chlorine-terminated Si(001)-2×1 surface, reaction P(SiH3)3(g) + Cl* → P(SiH3)2* + SiH3Cl(g) (exchange with a surface group; the two bonds swap partners) at a surface Si atom, 2.36 nm² cell
functional: r²SCAN+rVV10
P–Si interatomic distance for the new bond in the product structure: 2.26 angstrom